Calculated properties

strontium hafnium oxide (SrHfO3) in R-3c by r2SCAN meta-GGA => nearest-neighbour Hf–O distance 2.08 Å, nearest-neighbour Sr–O distance 2.54 Å